Calculated properties

crystal; symmetry; case; theory; ΔE vs. the undeformed cell [meV atom⁻¹]; uniaxial stress (tension positive) [GPa]
Na2TlInBr4; P2/m; -3% uniaxial strain along [100]; PBEsol; 1.273; -0.435